First-principles data

With r²SCAN+rVV10//rev-vdW-DF2, we obtain for the Mo(110) surface reaction step MoO$_{2}$Cl$_{2}$(s) + AlH$_{2}$(s) → AlH$_{2}$Cl(s) + MoO$_{2}$Cl(s), with (s) denoting an adsorbed surface species (remark: this method puts whole depositions too far uphill) a reaction energy (each species adsorbed separately) of -0.22 eV.
With RPBE//rev-vdW-DF2, we obtain for the reaction Ir(Cp)* + O* → Ir* + cyclo[CH(O)CHCHCHCH]* on Ir(211) (remark: this method puts whole depositions too far uphill) a reaction energy (each species adsorbed separately) of 0.97 eV.
With r²SCAN+rVV10//rev-vdW-DF2, we obtain for the elementary step Al(C$_{2}$H$_{5}$)I* + * → Al(C$_{2}$H$_{5}$)* + I* on θ-CuAl$_{2}$(001) with Al termination (remark: this method puts whole depositions too far uphill) a reaction energy (each species adsorbed separately) of -0.01 eV.
Calculations on dissociation of adsorbed CHC(CH)N into CHCCH* and N* on Si-terminated CoSi$_{2}$(111) with optB88-vdW//rev-vdW-DF2 (remark: not checked against measurements; the surface itself rearranges) yield a reaction energy (each species adsorbed separately) of 1.02 eV.
Calculations on H loss from adsorbed CH$_{3}$NH$_{2}$ to give CH$_{3}$NH* and H* on β-Mo$_{2}$N(001) with Mo/N termination with RPBE//rev-vdW-DF2 (remark: not checked against measurements) yield a reaction energy (each species adsorbed separately) of 0.03 eV.
With RPBE//r²SCAN+rVV10, we obtain for the etch step (*O)SiF3 + *Si-F → *O-*Si + SiF4(g) (SiF4 leaving, with a neighbour's F; once the site has reacted with 2 HF) on α-cristobalite SiO$_{2}$(101) with an F coverage of 4.9 nm⁻² (in-plane supercell area: 1.63 nm2) (remark: r2SCAN+rVV10 missed its lab check on desorption) a reaction energy (to the separated products) of 2.34 eV and a desorption energy of the gaseous product of -0.13 eV.
Calculations on the reaction [C3H7O]* + HfCl4 → Cl* + [C3H7O]HfCl3* at a full inhibitor layer of isopropanol (bound by iPrOH → C3H7O* + ½ H2; 3.8 per nm²), less one molecule per cell, on clean Ru(0001) (1.57 nm² periodic slab model) with rev-vdW-DF2//r²SCAN+rVV10 (remark: not checked against measurements) yield a reaction energy (from the separated reactants to the adsorbed products) of -2.74 eV.
Calculations on CCHCHCCHC* → CCHCHC* + CHC* on Rh(111) precovered with 4.0 N atoms/nm² (periodic surface cell of 1.01 square nanometres) with rev-vdW-DF2 (remark: not checked against measurements; the layer rearranges into a higher form than its reference, and a lower one may exist) yield a reaction energy (each species adsorbed separately) of 0.47 eV.